Simulation summary

At the optB88-vdW//rev-vdW-DF2 level, Ni(CH2CHCH)* → Ni* + CH2CHCH* on the Ni(111) surface (remark: this method puts whole depositions too far uphill) shows a reaction energy E_rxn, non-interacting separate adsorbates of 0.16 eV.
At the RPBE//rev-vdW-DF2 level, the dissociation of Rh(acac)(CO)2* into Rh(CO)2* and acac* on the Rh(211) surface (acac: acetylacetonate) (remark: this method puts whole depositions too far uphill) shows a reaction energy E_rxn, non-interacting separate adsorbates of -0.38 eV.
According to r2SCAN+rVV10//rev-vdW-DF2, the reaction Ta((CH3)3CN)* → TaN* + CH3C(CH3)CH3* on N-terminated ε-TaN(10-11) (remark: this method puts whole depositions too far uphill) has a reaction energy E_rxn, non-interacting separate adsorbates of -0.79 eV.
At the RPBE//rev-vdW-DF2 level, surface decomposition of CH3* to CH2* + H* on the Al termination of Al3Ta(110) (remark: not checked against measurements) shows a reaction energy E_rxn, non-interacting separate adsorbates of 0.72 eV.
According to r2SCAN+rVV10//rev-vdW-DF2, surface decomposition of AlHBr* to AlH* + Br* on the Al termination of Al3Ti(110) (remark: this method puts whole depositions too far uphill) has a reaction energy E_rxn, non-interacting separate adsorbates of 0.29 eV.
According to r2SCAN+rVV10, the reaction AlMe3 → AlMe2* + Me* (AlMe3 = trimethylaluminium) on Mo(110) (clean surface) (supercell area of 1.12 nm²) (remark: not checked against measurements) has an E(adsorbed products) − E(separated reactants) of -2.70 eV.
According to r2SCAN+rVV10//rev-vdW-DF2, decomposition of adsorbed IrH(CO)3 to adsorbed IrH(CO)2 and adsorbed CO on the Ir(111) surface (remark: this method puts whole depositions too far uphill) has a reaction energy E_rxn, non-interacting separate adsorbates of -0.54 eV.
At the r2SCAN+rVV10 level, the reaction Si-O + NH3 → Si-NH2 + H-O of one molecule with one Si-O bond in organosilicate glass (SiCOH) with CH3/Si = 2/3 (Si27C18O45H54 model) (minimum encountered when sampling such bonds) (remark: this method missed its lab check on reaction energies; the glass is a bond-switching model) shows a net reaction energy E_rxn (reference: molecule in vacuum and empty glass matrix, negative values favorable) of 0.05 eV.
At the rev-vdW-DF2//r2SCAN+rVV10 level, the reaction O-H* + Hf(MeCp)2Me(OMe) → O-Hf(MeCp)2(OMe)* + CH4 (Hf(MeCp)2Me(OMe) = methoxo(methyl)bis(methylcyclopentadienyl)hafnium) at a full inhibitor layer of (dimethylamino)trimethylsilane (bound by SiMe3(NMe2) + H* → SiC3H9* + C2H7N; 2.5 per nm²), less one molecule per cell, on a-HfO2 slab with 6.7 surface OH per nm² (supercell area of 1.19 nm²) (remark: not checked against measurements; a spectator ligand has slipped on or left its metal; one patch of a glass that a learned potential made) shows an E(adsorbed products) − E(separated reactants) of -1.14 eV.
According to optB88-vdW//rev-vdW-DF2, the reaction C6H6* + O* → cyclo[CCHCHCHCHCH]* + OH* on Ru(10-15) (remark: not checked against measurements) has a reaction energy E_rxn, non-interacting separate adsorbates of 0.24 eV.
According to optB88-vdW//rev-vdW-DF2, the reaction AlH(CH3)2* → AlH(CH3)* + CH3* on Al-terminated θ-CuAl2(001) precovered with 15.7 Al per nm² (A = 1.46 nm²) (remark: this method puts whole depositions too far uphill) has a reaction energy E_rxn, non-interacting separate adsorbates of -0.09 eV.
At the rev-vdW-DF2//r2SCAN+rVV10 level, the reaction [C6H5N]H* + MoO2Cl2 → [C6H5N]MoO2Cl* + HCl at a full inhibitor layer of aniline (bound by aniline + OH* → C6H6N* + H2O; 2.3 per nm²), less one molecule per cell, on m-ZrO2(-111) hydroxylated with 4.5 bridging OH nm⁻² (supercell area of 1.33 nm²) (remark: not checked against measurements) shows a reaction energy including product desorption, relative to the separated reactants of -1.47 eV.
According to rev-vdW-DF2, the reaction Ni(tmeda)Cl2* → Ni(tmeda)Cl* + Cl* on Ni-terminated δ-Ni2Si(100) (axes b < a < c) (tmeda: tetramethylethylenediamine) (remark: this method puts whole depositions too far uphill) has a reaction energy E_rxn, non-interacting separate adsorbates of -1.38 eV.
At the rev-vdW-DF2 level, the conversion of Si2H6* and F* into SiH3SiH2* and HF* over the silicon-terminated (10-11) facet of hexagonal MoSi2 (remark: not checked against measurements; a bond is so stretched that an adsorbate may be little more than its pieces) shows a reaction energy E_rxn, non-interacting separate adsorbates of 0.28 eV.
At the optB88-vdW//rev-vdW-DF2 level, the reaction (Cp)* → cyclo[CCHCHCHCH]* + H* on Al/Rh-terminated RhAl(110) (remark: not checked against measurements) shows a reaction energy E_rxn, non-interacting separate adsorbates of 0.44 eV.
At the rev-vdW-DF2//r2SCAN+rVV10 level, the reaction Cl* + H* → HCl(g) (recombinative desorption) at two neighbouring atoms of a step's edge (Si-Cl and Ge-H) on otherwise H-covered Si(001)-2×1 with unrebonded SB steps (4.73 nm² cell) (remark: not checked against measurements; a state with two lone dangling bonds may have a lower, spin-polarized form; its electronic state is in doubt) shows a reaction energy with products at infinite separation of 2.76 eV.